| Compound | Case | Functional | Remark | Result |
|---|---|---|---|---|
| hydroxylated α-cristobalite SiO2(101) (single silanols, 4.9 OH/nm²) | band of the bend of OH bonded to Hf and Si (mixed with the Si-O stretch of OH bonded to Si; bend of OH bonded to Si; the higher in wavenumber of 2 such; 2 modes per cell) at the reacting site before the step Hf-O-H* + TiCl4 → Hf-O-TiCl3* + HCl (earlier: HfCl4 binds at O-H and loses Cl as HCl, then H2O replaces the grafted group's Cl with OH, releasing HCl (three times)), 1.6 nm² surface cell | DFT (PBEsol) | not checked against measurements; rough, from few k-points | infrared intensity (per cell, summed over both in-plane directions) 340 km/mol |
| β-Si3N4(0001) functionalized with NH2 at 6.0/nm² and NH at 6.0/nm² | band of the umbrella of CH3 bonded to N (4 modes per cell) at the reacting site before the step N-Hf(NH2)(NMe2)2* + NH3 → N-Hf(NH2)2(NMe2)* + HNMe2 (earlier: Hf(NMe2)4 binds at N-H and loses NMe2 as HNMe2, then NH3 replaces the grafted group's NMe2 with NH2, releasing HNMe2), 1.5 nm² surface cell | rev-vdW-DF2 | not checked against measurements | infrared intensity (per cell, field normal to the surface) 2.4 km/mol |
| Si(100)-(2×1), with one H on each dimer atom | band of the Si-Cl stretch of Cl bonded to Si (one mode per cell) at the reacting site after the step Si-H* + HfCl4 → Si-Cl* + HfHCl3, 1.2 nm² cell | rev-vdW-DF2 | not checked against measurements; the product may have lower forms | infrared intensity (per cell, field normal to the surface) 24 km/mol |
| amorphous InGaZnO4 with 6.9 OH/nm² | band of the skeletal bend at Si bonded to four O (mixed with the skeletal bend at O bonded to C and Si; rock of CH3 bonded to C; the higher in wavenumber of 2 such; one mode per cell) at the reacting site after the step O-H* + Si(OEt)4 → O-Si(OEt)3* + EtOH, 1.2 nm² surface cell | r2SCAN+rVV10 | not checked against measurements; one small patch, and a learned potential made the glass; the product may have lower forms | infrared intensity (per cell, field normal to the surface) 0.1 km/mol |
| bare Ru(0001) | band of the antisymmetric C-H stretch of CH3 bonded to Pt (6 modes per cell) at the reacting site after the step Pt(MeCp)Me3 → C9H15Pt* + H* (Pt(MeCp)Me3 dissociates at a C-H bond of the ring's methyl), 1.0 nm² cell | DFT (PBEsol) | not checked against measurements; the product may have lower forms | infrared intensity (per cell, field normal to the surface) 32 km/mol |